First-principles data

The (0001) face of hcp hafnium [P6$_{3}$/mmc] (top layer Hf, then Hf) was studied in r²SCAN, where its Δz of surface Hf (positive away from the slab center) equals -0.10 Å.

Within r²SCAN, the (10-3) surface of Ca4Ta2O9 [P21/c] (ending in Ca2Ta2O5 over O) is found to have an occupied surface-state energy relative to the VBM of 0.54 eV and an azimuthally averaged tensile surface stress of 0.1 N/m.

Within r2SCAN with HSE06 band edges, a nickel substitutional on aluminum in hexagonal Al$_{5}$C$_{3}$N [P6$_{3}$/mmc] (site 4f at 1/3 2/3 0.05) is found to have a charge-state transition level (+/0) referenced to the VBM of 0.42 eV, a donor ionization energy (+/0) of 1.90 eV, an acceptor ionization energy (0/−) of 0.80 eV, a charge-state transition level (0/−) under the CBM of 1.52 eV, a charge-state transition level (−/2−) referenced to the VBM of 1.54 eV and a charge-state transition level (−/2−) under the CBM of 0.77 eV.

A chromium substitutional on zirconium in rhombohedral Sr$_{7}$Zr(BO$_{3}$)$_{6}$ [R$\bar{3}$] was studied in r2SCAN with HSE06 band edges, where its charge-state transition level (2+/+) referenced to the VBM equals 0.25 eV, its charge-state transition level (2+/+) under the CBM equals 5.62 eV, its charge-state transition level (+/0) referenced to the VBM equals 0.90 eV, its donor ionization energy (+/0) equals 4.97 eV, its acceptor ionization energy (0/−) equals 1.86 eV and its charge-state transition level (0/−) under the CBM equals 4.01 eV.

Within HSE, the aluminum–fluorine complex ($\mathrm{Al_{Sn}}$–$\mathrm{F_{O}}$) in rutile stannic oxide is found to have a total spin moment for q = +1 of 1 Bohr magnetons and a total spin moment for q = 0 of 0 Bohr magnetons.

Within r²SCAN, the (010) face of wurtzite-derived Zn$_{3}$WN$_{4}$ (top layer Zn$_{2}$N$_{2}$, then ZnWN, from the bulk band edges) is found to have an electron affinity of 2.7 eV.

A chemically disordered alloy of ZnSn(As$_{0.375}$P$_{0.625}$)$_{2}$ [I$\bar{4}$2d] was studied in r2SCAN+rVV10, where its ΔH$_{f}$ equals -0.3 eV atom⁻¹.

Li on Zn's site in Hg2CdZnS4 [I-42m] (in the growth that favours it most) was studied in r2SCAN with HSE06 band edges, where its ΔH$_{f}$ (E$_{F}$ = E$_{VBM}$ + E$_{g}$/2) equals 0.41 eV.

Within r2SCAN with HSE06 band edges, the oxygen self-interstitial in cubic ordered Sr$_{0.25}$Ca$_{0.75}$O [Pm$\bar{3}$m] (remark: further charges may be stable) is found to have a PL band width W(300 K) for hole capture by the -2 state of 0.67 eV.

A missing tin atom in monoclinic Cu$_{2}$HgSnSe$_{3}$S [Cm] (in the growth that favours it most) was studied in r2SCAN with HSE06 band edges (remark: further charges may be stable), where its ΔH$_{f}$ (E$_{F}$ = E$_{VBM}$ + E$_{g}$/2) equals 2.39 eV.

O on Se's site in marcasite-type FeSe2 [Pnnm] was studied in r2SCAN with HSE06 band edges (remark: further charges may be stable), where its PL band width W(300 K) for hole capture by the -1 state equals 0.21 eV.

Cu migration by the interstitial mechanism in Cu2MgGeSe4 [I-42m] (charge: 1, path: the easiest) was studied in HSE06 on a learned potential's paths, where its E$_{mig}$ equals 0.39 eV.